Simulation summary

compound; space group; system; theory; remark; result
Ni6In2BiSb; P2; -; r²SCAN; -; density of states within about 0.4 eV of the Fermi energy 0.547 states/eV per atom
orthorhombic TaNb3O8; Cmmm, orthorhombic; -; PBEsol; -; density of states within about 0.4 eV of the Fermi energy 0.463 states/eV per atom
Zr2AlN MAX phase; -; -; PBE; -; density of states within about 0.4 eV of the Fermi energy 0.377 states/eV per atom
AuSb2; Pa-3; Pd substituting for Au, 1 in 8; r²SCAN; -; density of states within about 0.4 eV of the Fermi energy 0.405 states/eV per atom
C11b Cr2Al; I4/mmm, tetragonal; Si_Al, Si doping level: 11.1%; LAK; -; density of states within about 0.4 eV of the Fermi energy 0.666 states/eV per atom
orthorhombic Hf4TaVNb2N8; Fmm2, orthorhombic; -; PBEsol; -; "density of states within about 0.4 eV of the Fermi energy 0.362 states/eV per atom; Hf2TaNbN4–Hf2VNbN4 mixing energy (Pmm2 endmembers as reference) -3.157 meV per atom"
IrO2; P42/mnm; Rh substituting for Ir, 1 in 8; PW91; -; density of states within about 0.4 eV of the Fermi energy 0.476 states/eV per atom
maslovite (PtBiTe); -; -; LDA; -; density of states within about 0.4 eV of the Fermi energy 0.460 states/eV per atom
tetragonal Ag2PdH2; I4/mmm, tetragonal; -; r²SCAN; -; density of states within about 0.4 eV of the Fermi energy 0.138 states/eV per atom
rhombohedral ZrTa4C5; R-3m, rhombohedral; -; r²SCAN; -; density of states within about 0.4 eV of the Fermi energy 0.272 states/eV per atom
monoclinic NbMoSe4; Cm, monoclinic; -; r2SCAN+D3(BJ); doubtful; density of states within about 0.4 eV of the Fermi energy 0.458 states/eV per atom
rhombohedral CuZnSe2; R3m, rhombohedral; -; PBE; -; density of states within about 0.4 eV of the Fermi energy 0.483 states/eV per atom
trigonal TaWMoP3; P3m1, trigonal; O_i (q = 0), 24-atom supercell; LDA; -; density of states within about 0.4 eV of the Fermi energy 0.396 states/eV per atom
TaWO4; I41md; -; PBEsol; -; density of states within about 0.4 eV of the Fermi energy 0.314 states/eV per atom
TaW2ZrS8; Pmm2; -; GFN1-xTB (tight binding); doubtful: it relaxed to a cell whose proportions differ from the given one's by over 8%; density of states within about 0.4 eV of the Fermi energy 0.508 states/eV per atom
tetragonal Cu4TiP2As2; P4/mmm, tetragonal; V_Cu (q = 0), 36-atom supercell; LDA; -; density of states within about 0.4 eV of the Fermi energy 0.490 states/eV per atom
L10 AgPd; -; -; revTPSS; -; "density of states within about 0.4 eV of the Fermi energy 0.534 states/eV per atom; direction-averaged ω_p 6.949 eV; ω_p (basal plane) 7.165 eV; Drude plasma frequency for light polarized along c 6.497 eV; direction-averaged ρλ 9.076 10⁻¹⁶ Ω m²; ρλ perpendicular to the c-axis 8.158 10⁻¹⁶ Ω m²"
D023 zirconium trialuminide; I4/mmm, tetragonal; Pb_Al (site 1 of 3), 1 in every 30 substituted; PBEsol; -; density of states within about 0.4 eV of the Fermi energy 0.278 states/eV per atom
tetragonal tricobalt tetrasulfide; I4_1/amd, tetragonal; Zn_Co (4-fold site), 1 in every 12 substituted; PBEsol; -; "density of states within about 0.4 eV of the Fermi energy 0.639 states/eV per atom; total magnetic moment per cell 0.005 μ_B; largest local spin magnetic moment μ_spin 0.002 μ_B"
tetragonal RuIr; P4/mmm, tetragonal; V_Ir (q = 0), 32-atom supercell; PBEsol; -; density of states within about 0.4 eV of the Fermi energy 0.998 states/eV per atom
orthorhombic MgAlB4; Immm, orthorhombic; Hg_Al, 1 in every 4 substituted; AM05; -; density of states within about 0.4 eV of the Fermi energy 0.177 states/eV per atom
RuCuAl4; P4/mmm; neutral Al interstitial, 24-atom cell; PBEsol; -; density of states within about 0.4 eV of the Fermi energy 0.408 states/eV per atom
rhombohedral MoSn3S8; R-3m, rhombohedral; Al_Sn, 1 in every 6 substituted; r²SCAN; doubtful; density of states within about 0.4 eV of the Fermi energy 0.398 states/eV per atom
tetragonal ZrNbO4; P-4m2, tetragonal; -; AM05; doubtful; density of states within about 0.4 eV of the Fermi energy 0.506 states/eV per atom
L21 MnCo2Ge; -; vanadium substituting for Mn, V doping level: 25%; PBE; -; "density of states within about 0.4 eV of the Fermi energy 0.468 states/eV per atom; spin polarisation near the Fermi level 54.48 %; total magnetic moment per cell 18 μ_B; largest local spin magnetic moment μ_spin 3.052 μ_B"
NiAs-type chromium monotelluride; P6_3/mmc, hexagonal; Br_Te, Br doping level: 5.56%; r²SCAN; -; "density of states within about 0.4 eV of the Fermi energy 0.408 states/eV per atom; spin polarisation near the Fermi level 98.28 %; total magnetic moment per cell 73 μ_B; largest local spin magnetic moment μ_spin 3.918 μ_B"
orthorhombic WMoTe4; Pmn2_1, orthorhombic; -; LDA; -; density of states within about 0.4 eV of the Fermi energy 0.338 states/eV per atom
orthorhombic CdSn5O6; Pmm2, orthorhombic; -; LDA; -; density of states within about 0.4 eV of the Fermi energy 0.132 states/eV per atom
rhombohedral CSi3; R-3m, rhombohedral; P_C, 1 in every 8 substituted; r²SCAN; -; density of states within about 0.4 eV of the Fermi energy 0.144 states/eV per atom
triclinic Ta2W2Se7Te; P1, triclinic; Cl_Se (site 6 of 7), 1 in every 14 substituted; r2SCAN+D3(BJ); doubtful; density of states within about 0.4 eV of the Fermi energy 0.375 states/eV per atom
monoclinic Hf3Ta3BC5; Cm, monoclinic; Ti_Ta (next to 1 B and 5 C), Ti doping level: 16.7%; PBEsol; -; density of states within about 0.4 eV of the Fermi energy 0.254 states/eV per atom
rhombohedral Al2NP; R-3m, rhombohedral; Ge_P, 1 in every 7 substituted; r²SCAN; -; density of states within about 0.4 eV of the Fermi energy 0.177 states/eV per atom